Calculated properties

SrSnS3 (Amm2) (at a pressure of 3 GPa) was studied in DFT (PBE), where its longest Sn–X distance (X = first-shell neighbor) equals 2.613 Å and its volume strain εV equals -5.097 %. SnGeO4 (Pmn21) (+1% uniaxial strain along [100]) was studied in DFT (PBEsol), where its longest Sn–X distance (X = first-shell neighbor) equals 2.075 Å and its ⟨ε⊥⟩ equals -0.341 %.